B20 cobalt monosilicide (P2<sub>1</sub>3)
functional: r²SCAN
crystallographic density D<sub>x</sub>: 6.87 g/cc
E<sub>hull</sub> (compound itself excluded from the hull): -104 meV atom⁻¹
E<sub>coh</sub> per atom: 5.16 eV/atom
density of states at the Fermi level: 0.14 per eV per atom
experimental value: density = 6.5 g/cm³ (B20)

orthorhombic W<sub>2</sub>Ni<sub>2</sub>Pd<sub>3</sub> (Immm)
functional: r²SCAN
crystallographic density D<sub>x</sub>: 13.87 g/cc
E<sub>coh</sub> per atom: 5.36 eV/atom
density of states at the Fermi level: 0.734 per eV per atom

tetragonal magnesium acetylide (P4<sub>2</sub>/mnm)
functional: r²SCAN
crystallographic density D<sub>x</sub>: 2.10 g/cc
E<sub>coh</sub> per atom: 5.34 eV/atom
experimental value: density = 2.1 g/cm³ (tetragonal)

tetragonal CdBeSe<sub>2</sub> (I-42d)
functional: r2SCAN+rVV10
crystallographic density D<sub>x</sub>: 5.30 g/cc
E<sub>coh</sub> per atom: 3.47 eV/atom

tetragonal Ca<sub>3</sub>Hf<sub>7</sub>C<sub>5</sub>O<sub>3</sub>N<sub>2</sub> (P4/mmm)
functional: r²SCAN
crystallographic density D<sub>x</sub>: 9.89 g/cc
E<sub>hull</sub> (compound itself excluded from the hull): 69 meV atom⁻¹
E<sub>coh</sub> per atom: 7.21 eV/atom
density of states at the Fermi level: 0.15 per eV per atom

monoclinic CaY<sub>2</sub>HfSe<sub>6</sub> (C2/m)
functional: r2SCAN+rVV10
crystallographic density D<sub>x</sub>: 5.31 g/cc
E<sub>coh</sub> per atom: 5.37 eV/atom

Na12(CN2)5 (C2/m)
functional: r2SCAN+rVV10
crystallographic density D<sub>x</sub>: 2.07 g/cc
E<sub>hull</sub> (compound itself excluded from the hull): 13 meV atom⁻¹
E<sub>coh</sub> per atom: 4.26 eV/atom
density of states at the Fermi level: 0.03 per eV per atom

wolframite-type magnesium tungstate (P2/c)
functional: r²SCAN
crystallographic density D<sub>x</sub>: 6.91 g/cc
E<sub>hull</sub> (compound itself excluded from the hull): -91 meV atom⁻¹
E<sub>coh</sub> per atom: 6.15 eV/atom
experimental value: density = 6.89 g/cm³

orthorhombic LiGeO<sub>2</sub>F (Pnma)
functional: r2SCAN+rVV10
crystallographic density D<sub>x</sub>: 4.93 g/cc
E<sub>hull</sub> (compound itself excluded from the hull): 57 meV atom⁻¹
E<sub>coh</sub> per atom: 4.82 eV/atom

MgAl6TcSi16O40(O2)4 (P1)
functional: r2SCAN+rVV10
crystallographic density D<sub>x</sub>: 2.83 g/cc
E<sub>hull</sub> (compound itself excluded from the hull): 135 meV atom⁻¹
E<sub>coh</sub> per atom: 6.19 eV/atom

orthorhombic La<sub>5</sub>As<sub>4</sub>Se (Immm)
functional: r2SCAN+rVV10
crystallographic density D<sub>x</sub>: 6.11 g/cc
E<sub>hull</sub> (compound itself excluded from the hull): 4 meV atom⁻¹
E<sub>coh</sub> per atom: 5.57 eV/atom
density of states at the Fermi level: 0.23 per eV per atom

trigonal MnSiTe<sub>3</sub> (P-31c)
functional: r²SCAN
crystallographic density D<sub>x</sub>: 5.39 g/cc
E<sub>hull</sub> (compound itself excluded from the hull): 114 meV atom⁻¹
E<sub>coh</sub> per atom: 3.13 eV/atom
density of states at the Fermi level: 0.49 per eV per atom